First-principles data

* Ir6InAl (P4/mmm): MACE-MPA-0 (machine-learned potential) (remark: without LO-TO splitting) maximum zone-center phonon frequency (no LO-TO splitting) 243 cm^-1
* YRuPt intermetallic (#74): PET-OMat-S (machine-learned potential) (remark: without LO-TO splitting) maximum zone-center phonon frequency (no LO-TO splitting) 239 cm^-1
* manganese bismuth phosphide (Mn6Bi2P) (#189): MACE-MPA-0 (machine-learned potential) (remark: without LO-TO splitting) maximum zone-center phonon frequency (no LO-TO splitting) 413 cm^-1
* Cr3W6Mo2 intermetallic (#12): PET-OMat-S (machine-learned potential) (remark: without LO-TO splitting) maximum zone-center phonon frequency (no LO-TO splitting) 253 cm^-1